Simulation summary

[r2SCAN] melt-quenched amorphous InGaZnO4 (quench rate 3 K/ps), O atom (bonded to 1 In and 2 Ga; to 1 In, 1 Ga and 2 Zn without the defect; 2.53 Å from the defect) at interstitial H (charge -1; as a hydroxyl; nearest metals Ga at 2.4 Å, In at 2.4 Å, Zn at 2.4 Å, In at 2.7 Å and Ga at 3.4 Å) (remark: not checked against measurements; a learned potential made the glass; metals trap two of the electrons, and in HSE06 such forms are almost never as stable as charge +1; includes a lasting rearrangement of the glass; without the cell's charged background, about 0.2 eV higher per unit of positive charge; with the core hole its sign may differ): initial-state O 1s core-level binding energy shift relative to the O average in the defect-free film = -0.03 eV, initial-state O 1s core-level shift (CLS) from the same atom's binding energy in the pristine structure = -0.39 eV